Calculations on tetragonal PtNiS$_{2}$ (I4$_{1}$22) with PBEsol+DMFT yield a calculated E$_{g}$ of 0.0 eV.
With HSE06+D3(BJ), we obtain for a neutral tellurium vacancy (6-fold site) in orthorhombic TaTe$_{5}$ (Cmcm) (36 atoms per supercell) a DOS within ~0.4 eV of E$_{F}$ of 0.313 states/eV per atom.
Calculations on a (101)-oriented surface of tetragonal Mo$_{5}$V$_{4}$Ta (P4/mmm) (film thickness 9.0 Å) with PET-MAD-S 1.6 (machine-learned potential) yield an E$_{surf}$ of 3.1 J m⁻².
With r²SCAN, we obtain for tellurium-site selenium (site 2 of 2) in monoclinic La$_{6}$GeTe$_{3}$S$_{2}$ (C2/m) (1 of 9 replaced) a unit cell dimension a of 7.573 Å, a unit-cell parameter b of 13.08 Å, a cell parameter along the c axis of 7.801 Å, a mean dopant–neighbour distance over the 6 closest atoms of 3.178 Å and a change in cell volume per atom of -0.922 %.